Computed values

According to MACE-MPA-0 (machine-learned potential), trigonal ordered Sn0.25Si0.625Ge0.125 in P3m1 (+1% strain along the [11-20] axis, no transverse cell relaxation) has an energy relative to the unstrained cell of 0.855 meV/atom and a uniaxial stress, positive in tension of 1.124 GPa.
According to DFT (PBE), high quartz (SiO2) (under 10 GPa) has a lattice constant a of 4.979 Å, a lattice constant c of 5.552 Å, a density of 2.510 g/cm³, a mean distance to the nearest neighbour of 1.608 Å, a shortest distance from O to its first shell of neighbours of 1.608 Å and a longest distance from O to its first shell of neighbours of 1.608 Å. As measured, SiO2 (high quartz (hexagonal), P6222) at ambient pressure has a = 5.01, c = 5.47 Å (high-temperature form). As measured, SiO2 (high quartz (hexagonal, called α in source), P6222) at ambient pressure has a density of 2.533 g/cm³ (high-temperature form).
According to DFT-LDA, wurtzite GeC in P63mc (started as wurtzite) has an energy relative to the P63/mmc structure of -554.2 meV/atom.
At the DFT (PBEsol) level, tetragonal WAl in P4/mmm shows a formation energy of 0.13 eV/atom.
At the DFT (PBE) level, rhombohedral Sc3GaO6 in R3 shows a density of 4.372 g/cm³, a mean distance to the nearest neighbour of 2.024 Å, a lattice constant a of 5.285 Å, a lattice constant c of 14.16 Å and a mean distance from the Sc site to its 6 nearest neighbours of 2.136 Å.
At the PBE+U level, monoclinic Sr2In3MnO8 in P21 shows a lattice constant a of 5.747 Å, a lattice constant b of 9.548 Å, a lattice constant c of 7.847 Å and a β of the conventional cell of 92.60 °.
According to HSE06@PBE, tetragonal SrC2 in I4/mmm (+3% uniaxial deformation along [001]) has a calculated band gap of 2.91 eV.
At the rev-vdW-DF2 level, orthorhombic IF3 in Cmc21 shows a calculated band gap of 1.81 eV.
According to PET-OMat-S (machine-learned potential), tetragonal RhCo3Ni4Al8 in P4/mmm has an elastic constant C44 of 121.9 GPa, a Poisson's ratio (Hill average) of 0.314, a longitudinal speed of sound in a polycrystal of 6.428 km/s, a transverse speed of sound in a polycrystal of 3.349 km/s and an elastic Debye temperature of 486.1 K.
At the SevenNet-l3i5+D3(BJ) (machine-learned potential) level, trigonal ordered AlSe0.75S0.25 in P3m1 (remark: without LO-TO splitting) shows a highest zone-center phonon frequency of 535 cm-1.
At the MACE-MPA-0 (machine-learned potential) level, tetragonal TaWSi2 in P4/mmm shows a lowest optical phonon at the zone centre (negative if imaginary) of -157.1 cm⁻¹.
At the MACE-MPA-0 (machine-learned potential) level, Mg2CdZnO4 in P4mm shows a volume of 11.1 Å³/atom.
According to HSE06 hybrid DFT, rhombohedral ScIn2AlO6 in R3 (under 5 GPa) has a calculated smallest direct gap of 4.866 eV.
At the PBE+D3(BJ) level, orthorhombic In2Ga2AlSb5 in Imm2 shows a bulk modulus of 46 GPa.
According to PET-MAD-S 1.6 (machine-learned potential), ThCr2Si2-type SrPd2Sb2 ((001) biaxial strain, ε = -0.75%) has an energy relative to the unstrained cell of 0.700 meV/atom and a mean in-plane stress, positive in tension of -0.626 GPa.
At the DFT (PBEsol) level, cubic LaB6 in Pm-3m (under 10 GPa) (remark: without LO-TO splitting) shows a highest zone-center phonon frequency of 1386 cm-1. When LaB6 (Pm-3m) at ambient pressure is measured, the highest zone-centre phonon is 1242 cm⁻¹ (A1g mode, Raman).
According to DFT (PBEsol), Sr4ZrTi3O12 in Pmmm (at 2 GPa) has a volume of 12.3 Å³/atom.
At the DFT-LDA level, ZnIn2TiN4 in P-6m2 shows a mean electron effective mass of 0.09 m_e.
According to DFT (PBEsol), Ba2TiSnO6 in P4/mmm (+3% uniaxial strain along [100], other dimensions held) has a mean electron effective mass of 0.38 m_e.
At the DFT (PBEsol) level, a freestanding sheet of InScTe3 (remark: doubtful) shows an electron affinity of 4.78 eV.
According to PBE+D3, hexagonal ordered Al0.5In0.5 in P-6m2 has a volume of 21.8 Å³/atom.
According to PET-OMAD-S (machine-learned potential), β-V2N (+1% uniaxial deformation along [11-20]) has a volume of 10.2 Å³/atom.
At the PBE+D3(BJ) level, monoclinic CuAsCl4 in C2/m shows a density of 3.390 g/cm³, a mean distance to the nearest neighbour of 2.485 Å, a lattice constant a of 11.77 Å, a lattice constant b of 3.593 Å, a lattice constant c of 6.532 Å and a β of the conventional cell of 96.20 °.
At the PET-OMat-S (machine-learned potential) level, rhombohedral ordered In0.2Ga0.8Sb in R3m (-1.5% strain along the [0001] axis, no transverse cell relaxation) shows an energy relative to the unstrained cell of 1.930 meV/atom and a uniaxial stress, positive in tension of -1.329 GPa.